First-principles data

Ba2Sr2P2O (I4/mmm) (+2% biaxial strain in the (001) plane, other dimensions held) was studied in GGA-PBEsol (remark: without LO-TO splitting), where its ω_max(Γ) equals 303 cm^-1. Within PET-MAD-S 1.6 (machine-learned potential), InGaAl2Sb2As2 (Cm) ([010] axis strained uniaxially by +3.6%) is found to have a V/N of 28 Å^3/atom. scheelite-type yttrium orthovanadate ([001] axis strained uniaxially by -2%) was studied in PBE0, where its calculated bandgap equals 5.1 eV. Experimentally, unstrained YVO4 (I41/amd) has a band gap of 3.8 eV. Within PET-OMAD-S (machine-learned potential), famatinite-type Cu3AsSe4 ([001] axis strained uniaxially by -0.8%) is found to have a wavenumber of the lowest-lying optical phonon at the Brillouin zone centre (negative if imaginary) of 56.85 cm^-1. 1T-Li2NiO2 was studied in WC, where its E_form equals -1.4 eV atom⁻¹. SiGe3N4O2 (P1) was studied in r²SCAN, where its hole effective mass (harmonic mean over directions) equals 1.641 m₀, its ω_max(Γ) of the simulation cell equals 959.3 cm^-1 and its ΔH_mix relative to Ge2N2O (Cc) and Si2N2O (Cc) equals -4.390 meV atom⁻¹. the lanthanum indium fluoride LaInF6 (Fm-3m) (+2% equibiaxial strain in (001)) was studied in GGA-PBEsol, where its wavenumber of the lowest-lying optical phonon at the Brillouin zone centre (negative if imaginary) equals 54.27 cm^-1, its direction-averaged optical dielectric constant equals 2.070, its direction-averaged n(0) equals 1.439 and its birefringence n_∥ − n_⊥ relative to the optic axis equals -0.002. Within HSE, LaAlSeS (Pm) is found to have a crystallographic density D_x of 4.969 g/cc, a mean nearest-neighbour distance of 2.594 Å, a lattice parameter a of 5.862 Å, a unit-cell parameter b of 4.088 Å, a cell parameter along the c axis of 7.724 Å and a conventional unit-cell parameter β of 90.84 deg. Within r²SCAN, Mg2HgSSe2 (P3m1) is found to have a wavenumber of the lowest-lying optical phonon at the Brillouin zone centre (negative if imaginary) of 28.99 cm^-1. CaCu4In intermetallic (F-43m) ([001] axis strained uniaxially by -1.5%) was studied in r2SCAN+D3(BJ), where its density of states within about 0.2 eV of the Fermi energy equals 0.441 states/eV per atom. Within HSE06+D3(BJ), the tantalum tungsten molybdenum sulfide TaWMo2S8 (P3m1) is found to have a V/N of 17 Å^3/atom. scandium fluoride (P-3m1) was studied in HSE, where its calculated bandgap equals 8.2 eV.